{"compound": "Fe-Ir compound FeIr3", "space_group": "Pm-3m", "system": "+2.25% (111) biaxial strain", "method": "DFT (PBEsol)", "density of states within about 0.4 eV of the Fermi level [states/eV per atom]": 1.132, "largest spin moment on one atom [μB]": 2.483, "energy relative to the unstrained cell [meV/atom]": 27.37, "mean in-plane stress, positive in tension [GPa]": 13.83}
{"compound": "Hf4TeS", "space_group": "P-6m2", "system": "0% unlike-species pairs, P-6m2 ordering", "method": "DFT (PBEsol)", "density of states within about 0.4 eV of the Fermi level [states/eV per atom]": 0.427}
{"compound": "MgAu2SiS2TeSe", "space_group": "Cc", "method": "r2SCAN meta-GGA", "density of states within about 0.4 eV of the Fermi level [states/eV per atom]": 0.276}
{"compound": "La6As2P3Te", "space_group": "C2/m", "method": "optB88-vdW", "density of states within about 0.4 eV of the Fermi level [states/eV per atom]": 0.229}
{"compound": "MoPtGe", "space_group": "Pnma", "method": "HSE06 hybrid DFT", "density of states within about 0.4 eV of the Fermi level [states/eV per atom]": 0.443}
{"compound": "Ta-Co-Ir-Al compound Ta4Co3Ir3Al6", "space_group": "Fmm2", "system": "75% unlike-species pairs, Fmm2 ordering", "method": "optB88-vdW", "density of states within about 0.4 eV of the Fermi level [states/eV per atom]": 0.854, "spin polarisation near the Fermi level [%]": -3.50, "largest spin moment on one atom [μB]": 0.720}
{"compound": "Ca-Pd-Al-Ga compound CaPd5AlGa", "space_group": "Cmmm", "method": "r2SCAN meta-GGA", "density of states within about 0.4 eV of the Fermi level [states/eV per atom]": 0.322, "energy relative to the I4mm order [meV/atom]": -0.592}
{"compound": "tungsten nitride (WN)", "space_group": "P63mc", "system": "(0001) in-plane biaxial strain of +1.6%, no out-of-plane cell relaxation", "method": "SCAN", "density of states within about 0.4 eV of the Fermi level [states/eV per atom]": 0.356}
{"compound": "Ca3Fe2O5Br2", "space_group": "I4/mmm", "system": "on the lattice of Ca3Fe2O5Cl2", "method": "r2SCAN meta-GGA", "density of states within about 0.4 eV of the Fermi level [states/eV per atom]": 0.190, "spin polarisation near the Fermi level [%]": -46.43, "largest spin moment on one atom [μB]": 3.907}
{"compound": "TiZr3S4Se4", "space_group": "P3m1", "system": "on the lattice of TiW3S4Se4", "method": "r2SCAN+D3(BJ)", "density of states within about 0.4 eV of the Fermi level [states/eV per atom]": 0.372, "elastic constant C11 [GPa]": 80.40, "elastic constant C12 [GPa]": 171.8, "elastic constant C13 [GPa]": 25.45, "elastic constant C33 [GPa]": 84.60, "elastic constant C44 [GPa]": -1.28}
{"compound": "molybdenum vanadium oxide (Mo3VO8)", "space_group": "Pmm2", "method": "r2SCAN meta-GGA", "remark": "doubtful", "density of states within about 0.4 eV of the Fermi level [states/eV per atom]": 0.432, "spin polarisation near the Fermi level [%]": 20.68, "largest spin moment on one atom [μB]": 1.505}
{"compound": "Pt5Cu7", "space_group": "Cm", "system": "-1.5% biaxial strain in the (001) plane", "method": "r2SCAN meta-GGA", "density of states within about 0.4 eV of the Fermi level [states/eV per atom]": 0.568, "energy relative to the unstrained cell [meV/atom]": 3.401, "mean in-plane stress, positive in tension [GPa]": -2.826}
{"compound": "Ni7Ge2Si2", "space_group": "P3m1", "method": "WC", "density of states within about 0.4 eV of the Fermi level [states/eV per atom]": 0.528}
{"compound": "Pd-Mn compound Pd8Mn", "space_group": "I4/mmm", "system": "antiferromagnetic order between adjacent (110) planes", "method": "HSE06 hybrid DFT", "density of states within about 0.4 eV of the Fermi level [states/eV per atom]": 0.594, "largest spin moment on one atom [μB]": 4.419}
{"compound": "Ag-Ni-Au compound Ag2NiAu9", "space_group": "C2/m", "method": "DFT (PBEsol)", "density of states within about 0.4 eV of the Fermi level [states/eV per atom]": 0.425}
{"compound": "molybdenum vanadium sulfide (Mo3VS8)", "space_group": "P-6m2", "system": "-0.75% (0001) biaxial strain", "method": "MS-B86bl", "density of states within about 0.4 eV of the Fermi level [states/eV per atom]": 0.100, "spin polarisation near the Fermi level [%]": -42.81, "largest spin moment on one atom [μB]": 0.952}
{"compound": "NiZn2O4", "space_group": "Imma", "system": "-1.5% biaxial strain in the (010) plane", "method": "DFT (PBEsol)", "remark": "doubtful: the average over energy may be far from the value at the Fermi level itself, and can even change the other way", "density of states within about 0.4 eV of the Fermi level [states/eV per atom]": 0.377}
{"compound": "molybdenum palladium selenide (MoPdSe4)", "space_group": "P21/c", "method": "LAK", "density of states within about 0.4 eV of the Fermi level [states/eV per atom]": 0.561}
{"compound": "Ta-V-W compound Ta4VW", "space_group": "Pmmm", "method": "r2SCAN meta-GGA", "density of states within about 0.4 eV of the Fermi level [states/eV per atom]": 1.187}
{"compound": "Sc-Cr-Pd compound Sc2CrPd9", "space_group": "P4/mmm", "method": "DFT (PBEsol)", "density of states within about 0.4 eV of the Fermi level [states/eV per atom]": 0.845, "spin polarisation near the Fermi level [%]": 26.34, "largest spin moment on one atom [μB]": 2.675}
{"compound": "GePb8C3", "space_group": "P3m1", "system": "-1% biaxial strain in the (0001) plane", "method": "HSE06 hybrid DFT", "density of states within about 0.4 eV of the Fermi level [states/eV per atom]": 0.338}
{"compound": "titanium tantalum silicide (Ti2Ta3Si4)", "space_group": "P21/c", "system": "cell parameters taken from Hf2Ta3Si4", "method": "r2SCAN+SOC", "density of states within about 0.4 eV of the Fermi level [states/eV per atom]": 0.429}
{"compound": "LaRu4Sb12", "space_group": "Im-3", "system": "-0.75% uniaxial strain along [001]", "method": "r2SCAN meta-GGA", "density of states within about 0.4 eV of the Fermi level [states/eV per atom]": 0.495, "energy relative to the unstrained cell [meV/atom]": 0.810, "uniaxial stress, positive in tension [GPa]": -1.430}
{"compound": "scandium zirconium sulfide (Sc4ZrS)", "space_group": "C2/c", "system": "external pressure of 2 GPa", "method": "r2SCAN meta-GGA", "density of states within about 0.4 eV of the Fermi level [states/eV per atom]": 0.936}
{"compound": "Ni2Si", "space_group": "Pnma", "system": "-1% uniaxial strain along [010]", "method": "DFT (PBEsol)", "density of states within about 0.4 eV of the Fermi level [states/eV per atom]": 0.410, "energy relative to the unstrained cell [meV/atom]": 0.747, "uniaxial stress, positive in tension [GPa]": -2.403}
{"compound": "In4Al2N5Sb", "space_group": "P3m1", "method": "vdW-DF3-opt2", "density of states within about 0.4 eV of the Fermi level [states/eV per atom]": 0.157}
{"compound": "Ni2In-type Mn2Sn", "system": "magnetic ordering: ferromagnetic", "method": "WC", "density of states within about 0.4 eV of the Fermi level [states/eV per atom]": 0.866, "spin polarisation near the Fermi level [%]": -28.36, "largest spin moment on one atom [μB]": 2.830}
{"compound": "Hf5Se9Te", "space_group": "P3m1", "method": "HSE06+D3(BJ)", "density of states within about 0.4 eV of the Fermi level [states/eV per atom]": 0.116}
{"compound": "Os2PO5", "space_group": "I41/amd", "method": "r2SCAN meta-GGA", "density of states within about 0.4 eV of the Fermi level [states/eV per atom]": 0.092}
{"compound": "Y2SbTe", "space_group": "Fd-3m", "method": "DFT (PBEsol)", "density of states within about 0.4 eV of the Fermi level [states/eV per atom]": 0.391, "energy relative to the R-3m order [meV/atom]": -0.026}
{"compound": "In5AlNAs5", "space_group": "Cm", "method": "r2SCAN meta-GGA", "density of states within about 0.4 eV of the Fermi level [states/eV per atom]": 0.106}
{"compound": "Ta5C6", "space_group": "Cmmm", "system": "on the lattice of Ta5B6", "method": "DFT (PBEsol)", "density of states within about 0.4 eV of the Fermi level [states/eV per atom]": 0.354}